## BiCaSe₃ [No. 12]
PBEsol results
remark: without LO-TO splitting
highest optical phonon frequency at Γ: 208 cm⁻¹

## LuCsTeSe [No. 160]
PET-MAD-S 1.6 (machine-learned potential) results
enthalpy of formation: -1.76 eV/atom

## Sr2Li2CoO2S2 [I4/mmm], +1.5% uniaxial strain along [001], other dimensions held
r2SCAN results
magnetic moment: 0.26 μ_B/atom

## MgLi2SbS4 [I-42m]
PET-OMat-S (machine-learned potential) results
Voigt–Reuss–Hill shear modulus: 9.02 GPa
isotropic Young's modulus in the Voigt–Reuss–Hill (VRH) scheme: 24.99 GPa
elastic modulus C11: 47.75 GPa
elastic modulus C12: 37.64 GPa
elastic modulus C13: 29.55 GPa
elastic modulus C33: 41.28 GPa

## GaCdPSe [No. 160]
PET-MAD-S 1.6 (machine-learned potential) results
elastic modulus C44: 26.31 GPa
VRH Poisson's ratio: 0.288
polycrystalline P-wave velocity: 4.505 km s⁻¹
transverse wave speed c_T in a polycrystalline solid: 2.458 km s⁻¹
Debye characteristic temperature from elastic data: 282.9 K

## Li2MgHgF6 [R3]
PET-MAD-S 1.6 (machine-learned potential) results
enthalpy of formation: -2.88 eV/atom

## Pd₄Ti [No. 87]
EAM (force field) results
Voigt–Reuss–Hill shear modulus: 35.63 GPa
isotropic Young's modulus in the Voigt–Reuss–Hill (VRH) scheme: 99.09 GPa
elastic modulus C11: 190.6 GPa
elastic modulus C12: 125.4 GPa
elastic modulus C13: 138.6 GPa
elastic modulus C33: 173.1 GPa

## Al₂VTa [No. 123]
MACE-MPA-0 (machine-learned potential) results
bulk elastic modulus: 171 GPa

## Ir₂HfTiY [No. 119], fixed YTiNbIr₂ cell
PBEsol results
ρ_ab (phonon-limited, 300 K): 43.13 uOhm cm
e-ph resistivity at 300 K (I ∥ c): 47.38 uOhm cm
electron-phonon coupling constant λ: 0.387
300 K electron mean free path: 4.076 nm

## InGaAl2Sb4 [P-4m2], at 1 GPa
PBEsol results
computed energy gap: 0.50 eV

## Na2PtSe2 [Cmc21]
r2SCAN results
ε_s: 11.9

## Si₅C [No. 119]
MEAM (force field) results
mean atomic volume: 16.8 Å3/atom

## BiK₂OF₅ [No. 107]
PBEsol results
wavenumber of the lowest-lying optical phonon at the Brillouin zone centre (negative if imaginary): -42.27 cm⁻¹
direction-averaged optical dielectric constant: 2.232
n_avg (long-wavelength limit, mean over directions): 1.494

## Na2SrGeCl6 [R3], on the lattice of Ag2SrGeCl6
HSE06 results
computed energy gap: 5.11 eV

## β-tin monotelluride, +2% [110] uniaxial strain
BEEF-vdW results
total energy per atom referenced to zero strain: 2.002 meV per atom
axial stress under uniaxial loading (tensile positive): 0.944 GPa

## LiIn2SbS2 [I-4m2]
PET-OMat-S (machine-learned potential) results
elastic modulus C44: 21.73 GPa
VRH Poisson's ratio: 0.282
polycrystalline P-wave velocity: 3.687 km s⁻¹
transverse wave speed c_T in a polycrystalline solid: 2.031 km s⁻¹
Debye characteristic temperature from elastic data: 223.5 K

## ZnAgAu₂ [No. 123]
HSE06 results
mean atomic volume: 16.7 Å3/atom

## GaTi₂N [No. 166]
PBEsol results
intrinsic resistivity at 300 K: 21.7 uOhm cm

## PdK₂H₆ [No. 225]
MACE-MPA-0 (machine-learned potential) results
wavenumber of the lowest-lying optical phonon at the Brillouin zone centre (negative if imaginary): 117.3 cm⁻¹

## ReTiS₃Se [No. 156]
HSE06+D3(BJ) results
mean atomic volume: 17.6 Å3/atom

## Rb2PtS2 [Immm]
EV93 results
computed energy gap: 1.50 eV

## Pt₂WV [No. 65]
HSE06 results
transverse wave speed c_T in a polycrystalline solid: 3.052 km s⁻¹
Debye characteristic temperature from elastic data: 414.4 K

## Al₂Se₂S [No. 8], fixed Ga₂Se₂S cell
GW (G0W0@r2SCAN) results
computed energy gap: 3.50 eV

## Ir₂Si [No. 225]
PET-OMat-S (machine-learned potential) results
mean atomic volume: 15.1 Å3/atom